Computed values

Compound; Space group; System; Functional; Remark; Result
TiTa₂Mo₅; No. 139; neutral titanium on the molybdenum site (next to 8 Mo), 32-atom supercell, elemental reference states; BEEF-vdW; doubtful: it includes the strain energy of another functional's geometry; defect formation enthalpy ΔHf 0.1 eV
ordered HfS₀.₅Se₁.₅; No. 10; two-dimensional (2D) nanosheet, 2-layer stack; r2SCAN; -; average electron effective mass 0.37 m_e
Ca5CoO6; C2/m; -; r2SCAN; -; "lattice parameter a 5.753 Å; lattice parameter b 9.996 Å; cell length c 5.749 Å"
Ba₂ZrPdO₆; No. 225; neutral missing zirconium atom, simulation box of 40 atoms; PBE0; doubtful; theoretical maximum bandgap in the neighbourhood of the Fermi energy 1.069 eV
Ag₂Zn₃Ga₂; No. 12; -; r2SCAN; -; shortest interatomic distance 2.655 Å
UO₂F₂; -; sulfur replacing fluorine in a sheet, 1/14 substitution; HSE06; -; "theoretical HOMO-LUMO gap 2.288 eV; net spin magnetic moment per cell 1 μB; maximum site-projected spin moment 0.526 μB"
Mg2Zn3SSe4; Imm2; Cu substituting for Mg (next to 4 Se), 1 in 10; DD-RSH-CAM; -; "theoretical HOMO-LUMO gap 3.399 eV; net spin magnetic moment per cell 1 μB; maximum site-projected spin moment 0.856 μB"
PdAu; No. 51; (100) surface, film 7.0 angstroms in thickness; MS1; -; theoretical E_gap 0.0 eV
Pb₃Hf₂TiO₉; No. 156; neutral titanium on the lead site (site 1 of 3), simulation box of 30 atoms; rSCAN; -; "net spin magnetic moment per cell 2 μB; maximum site-projected spin moment 1.443 μB"
ordered LaRh₂Ge₁.₅Si₀.₅; No. 115; neutral missing germanium atom (4-fold site), simulation box of 40 atoms; r2SCAN; -; "average outward displacement of the defect's nearest neighbors -0.586 Å; largest host-atom relaxation distance 0.587 Å"
InSn₂Sb; No. 122; (110) surface, film 4.6 angstroms in thickness; LDA; doubtful: the gap is so narrow that the bands may be crossed or inverted; theoretical E_gap 0.1 eV
In₅AlAs₅Sb; No. 156; neutral indium self-interstitial, 36-atom supercell, elemental reference states; LDA; doubtful: it includes the strain energy of another functional's geometry; defect formation enthalpy ΔHf 1.8 eV
NbRu5Al4; P4/mmm; (101) surface, 8.9 Å film; SevenNet-l3i5 (machine-learned potential); -; surface formation energy 2.4 J m-2
Co₃Pt; No. 139; (100) surface, film 7.2 angstroms in thickness; HSEsol; -; theoretical E_gap 0.0 eV
LiCdTi₂Al₂Ga₂; No. 42; -; PBEsol; -; "DOS near EF (about ±0.4 eV) 0.384 states/eV per atom; E_mix (ref. CdTiAlGa and LiTiAlGa, both Pmm2) 1.044 meV/atom"
Y₃Se₂; No. 167; (10-11) surface, film 5.7 angstroms in thickness; HISS; doubtful: it includes the strain energy of another functional's geometry; surface formation energy 0.8 J m-2